Compound & Space group & Case & Method & Remark & Result \\
\hline
Ta$_5$N$_6$ & P6$_3$/mcm & (10$\bar{1}$2) face, outermost layer N, subsurface Ta, N and Ta & r2SCAN & - & outward relaxation of surface N atoms relative to the slab center -0.05 Å \\
GaLaSr$_2$O$_5$ & Fmmm & strontium vacancy, site 8f at 0.25 0.25 0.25 & DD-RSH-CAM & - & acceptor ionization energy (0/1−) 1.20 eV; (0/1−) defect level below the bottom of the conduction band 5.10 eV; (1−/2−) defect level above the top of the valence band 1.96 eV; (1−/2−) defect level below the bottom of the conduction band 4.34 eV \\
Fe2O(SO4)2 & C2/m & (10-1) surface, ending in O over FeO2, from the bulk band edges & HSE06 & - & E$_{vac}$ − E$_{CBM}$ 4.8 eV \\
SnMnBiO$_6$ & P4$_2$nm & (210) face, outermost layer 4 O, subsurface O, BiMnSnO (out of BiMnSnO$_2$) and 3 O, from the bulk band edges & r2SCAN & - & E$_{vac}$ − E$_{CBM}$ 6.3 eV \\
Nb$_2$Se & C2/m & (100) face, outermost layer Se, subsurface 2 Nb & r2SCAN & - & direction-averaged surface stress (tensile positive) 0.6 N/m \\
InSiTe$_3$ & C2/m & selenium replacing tellurium, site 8j at 0.24 0.17 0.74, in the growth that favours it most & r2SCAN+rVV10 with HSE06 band edges & - & formation energy at the VBM for charge state 0 0.09 eV \\
Sn$_3$AuCa$_4$ & P4/mmm & (100) face, outermost layer a half layer of Ca, subsurface AuSn$_3$ & r2SCAN & - & avg. surface energy γ$_s$ 0.96 J m-2; average tensile surface stress (τ$_{11}$ + τ$_{22}$)/2 0.0 N/m \\
Ag$_6$BaF$_{12}$ & R$\bar{3}$m & (10$\bar{1}$1) face, outermost layer Ag (out of AgF$_2$), subsurface 2 F (out of AgF$_2$) and 2 F & r2SCAN & - & outward relaxation of surface Ag atoms relative to the slab center -0.42 Å \\
HgGa4Sb4Te & R3m & Si on Ga's site, site 3a at 0 0 0.4 & r2SCAN+rVV10 with HSE06 band edges & - & (1+/0) defect level above the top of the valence band 0.57 eV; donor ionization energy (1+/0) 0.00 eV \\
NiTaP & Pnma & (001) face, outermost layer Ni, subsurface P & r2SCAN & - & surface energy γ 2.3 J m-2 \\
monoclinic hafnium dioxide & P2$_1$/c & lanthanum replacing hafnium neighboring fluorine replacing oxygen & HSE06 & shallow levels aren't counted & lowest stable net charge -2 e \\
UFeGa₅ intermetallic & #123 & (001) surface, half a layer of Fe termination above 2 Ga & r2SCAN & - & m$_{loc}$ of the uppermost Fe sites 2.65 μ_B; m$_{loc}$ of the uppermost U sites 2.21 μ_B \\
Re$_6$Se$_7$I$_4$ & R3c & iodine vacancy, site 6a at 0 0 0.14, in equilibrium with the phases into which the crystal would decompose & r2SCAN+rVV10 with HSE06 band edges & further charges may be stable & formation energy at the VBM for charge state 0 1.83 eV; formation energy at the VBM for charge state -1 2.91 eV \\
terbium triformate & R3m & (11$\bar{2}$0) face, outermost layer O, subsurface H, C and O & r2SCAN & 4f levels left out & direction-averaged surface stress (tensile positive) 0.4 N/m \\
palladium(IV) oxide & Pnnm & (010) face, outermost layer a half layer of O, subsurface Pd, 2 O and Pd & r2SCAN & - & vacuum work function 7.6 eV \\
niobium(II) oxide & Pm$\bar{3}$m & dilute Al dopant & r2SCAN & it replaces Nb & enthalpy of dissolution per solute atom at saturation 2.47 eV; volume difference relative to the pure host -4.0 Å³ per solute atom \\
lead fluoride sulfate & C2/c & oxygen vacancy, site 8f at -0.01 0.26 0.61, in the growth that favours it most & r2SCAN with HSE06 band edges & further charges may be stable & formation energy at the VBM for charge state +2 -2.20 eV; formation energy at the VBM for charge state +1 -0.44 eV; formation energy at the VBM for charge state 0 0.74 eV \\
zircon-type hafnium(IV) silicate & - & migration of the magnesium interstitial, doubly positive & RPA+ on HSE06's orbitals & this method missed its lab check & activation energy for migration along [0 0 1] 0.34 eV \\
TaNb4C4 & I4/m & (110) surface, ending in Ta over NbC and, on the other side, ending in NbC over C & r2SCAN & - & avg. surface energy γ$_s$ 2.89 J m-2; average tensile surface stress (τ$_{11}$ + τ$_{22}$)/2 1.7 N/m \\
La2InSi2 & Pbam & (100) surface, ending in half a plane of La over Si & r2SCAN & - & surface energy γ 0.9 J m-2 \\
gallium monoarsenide & - & arsenic vacancy neighboring selenium replacing arsenic & HSE06 & Se_As–v_As(-2) can rearrange into a lower defect; Se_As–v_As can rearrange into a lower defect; shallow levels aren't counted & lowest stable net charge -2 e \\
Al$_2$SrSe$_4$ & Cccm & iron replacing aluminum & r2SCAN+rVV10 with HSE06 band edges & - & (1+/0) defect level above the top of the valence band 0.28 eV; donor ionization energy (1+/0) 3.82 eV; acceptor ionization energy (0/1−) 2.05 eV; (0/1−) defect level below the bottom of the conduction band 2.04 eV; (1−/2−) defect level above the top of the valence band 3.65 eV; (1−/2−) defect level below the bottom of the conduction band 0.45 eV \\
BiMgBa$_2$Sb & Cmc2$_1$ & bismuth vacancy & r2SCAN+rVV10 with HSE06 band edges & - & PL FWHM (300 K, hole capture, initial charge 0) 0.26 eV \\
rhombohedral GST427 & - & (0001) face, outermost layer Te, subsurface Sb & r2SCAN+rVV10 & - & direction-averaged surface stress (tensile positive) 0.2 N/m \\
indium monophosphide & - & germanium replacing phosphorus, in the growth that favours it most & r2SCAN+rVV10 with HSE06 band edges & further charges may be stable & formation energy (E$_F$ = E$_g$/2) 0.83 eV \\
Co5PtS8 & F-43m & (111) surface, ending in Pt over 3 S & r2SCAN & - & vacuum work function 5.6 eV \\
zircon-type ytterbium vanadate & - & (101) face, outermost layer Yb, subsurface 2 O & r2SCAN & - & m$_{loc}$ of the uppermost Yb sites 0.91 μ_B \\
ZnLa$_2$BaO$_5$ & I4/mcm & lanthanum vacancy & HSE06 & - & (1+/0) defect level above the top of the valence band 0.66 eV; donor ionization energy (1+/0) 3.99 eV; (0/3−) defect level above the top of the valence band 1.02 eV; (0/3−) defect level below the bottom of the conduction band 3.63 eV \\
Pt$_5$Ti$_3$ & Ibam & neutral platinum vacancy, site 8g at 0 0.24 0.25, Pt-rich & r2SCAN & - & unrelaxed E$_{form}$ 2.69 eV; net moment change 0.0 μ_B \\
MgO & Fm-3m & Cl migration by the vacancy mechanism, rock-salt, on O's site, paired with a vacancy of O, charge +3 & r2SCAN & - & E$_m$ (3D) 2.17 eV; highest transition-state energy among solute hops 2.17 eV \\
RhScLa$_2$O$_6$ & P2$_1$/c & (10$\bar{1}$) face, outermost layer 2 O, subsurface O & r2SCAN & - & outward relaxation of surface O atoms relative to the slab center -0.27 Å \\
inverse spinel nickel(II) aluminate & Imma & oxygen vacancy diffusion, ion charge: -2, path: the easiest & r2SCAN+U on a learned potential's paths & - & barrier height for migration 0.73 eV \\